ZnSe(110) covered by cubic ZrO2(110); r²SCAN+rVV10; W_sep: 0.627 J/m2; shortest nearest-neighbor distance across the interface: 1.90 Å; interface dipole: -0.940 eV
MoSTe/BiITe van der Waals heterostructure; r²SCAN+rVV10; binding energy between the layers: 14.3 meV Å⁻²; d_int: 3.84 Å; interface dipole: -0.0781 eV